Computed values

SnCdGe2N4 (Cm) was studied in HSE06, where its computed bandgap equals 0.72 eV.
RbHS (rubidium hydrosulfide) (P21/m) (in the unit cell of KHS) was studied in PBEsol, where its computed direct gap Eg,dir equals 3.311 eV.
Within PET-MAD-S 1.6+D3(BJ) (machine-learned potential), MgHg4S5 (I-4) (+3% uniaxial strain along [110], other dimensions held) is found to have a strain energy of 4.984 meV per atom and a uniaxial stress (+ tensile, − compressive) of 2.162 GPa.
Within MACE-MPA-0+D3(BJ) (machine-learned potential), SnGeSi2O8 (P3) is found to have an atomic volume of 18.3 Å³/atom.
Au3AsS3 (R3c) was studied in PBEsol, where its lowest optical-branch frequency at the BZ center (negative for an imaginary mode) equals 29.04 cm^-1, its direction-averaged optical dielectric constant equals 12.00 and its long-wavelength index of refraction (isotropic average) equals 3.465.
Within PET-MAD-S 1.6 (machine-learned potential), Ti5C2N3 (I4/mmm) (-0.5% biaxial strain in the (110) plane) is found to have a strain energy of 0.957 meV per atom and an average in-plane stress (σxx + σyy)/2 (tensile > 0) of -3.133 GPa.
TaWMoP3 (P3m1) was studied in PBEsol, where its ΔHf equals -0.74 eV atom⁻¹.
Ni3Sn2Bi2 (C2/m) ((001)-plane biaxial strain: -1.5%) was studied in LDA, where its DOS within ~0.2 eV of EF equals 0.449 states/eV per atom, its strain energy equals 3.929 meV per atom and its average in-plane stress (σxx + σyy)/2 (tensile > 0) equals -2.383 GPa.